{"formula": "RbCaAs(0 0 1) slab", "sg": "P4/nmm, #129", "xc": "r2SCAN+rVV10", "surface energy [J/m²]": 0.26}
{"formula": "ScTeSe", "sg": "Cmcm, #63", "xc": "r2SCAN+rVV10", "net magnetic moment [μB per atom]": 0.00}
{"formula": "L11 PdAg", "sg": "R3̄m, #166", "xc": "r2SCAN+rVV10", "bulk modulus [GPa]": 153}
{"formula": "Sc₆Pd₇Al₁₆(2 1 0) slab", "sg": "Fm3̄m, #225", "xc": "r2SCAN meta-GGA", "surface energy [J/m²]": 1.55}